{"compound": "Cs2LaScCd2S6", "space_group": "Amm2", "system": "2 + 2 superlattice", "method": "r²SCAN", "average nearest-neighbor distance around Sc (CN = 6) [Å]": 2.705}
{"compound": "ScGaGeTe", "space_group": "P21/m", "system": "2/2 superlattice", "method": "r²SCAN", "average nearest-neighbor distance around Sc (CN = 6) [Å]": 2.891, "average nearest-neighbor distance around Ga (CN = 6) [Å]": 2.867}